First-principles data

We ran DFT (PBEsol) on Nb<sub>6</sub>AsP<sub>5</sub> [Imm2] and found that its unit-cell parameter a is 3.344 angstrom, its unit-cell edge length b is 9.999 angstrom, its lattice constant c is 11.34 angstrom, its ρ is 6.895 g cm⁻³, its mean nearest-neighbor separation is 2.517 angstrom and its min. internuclear distance is 2.482 angstrom.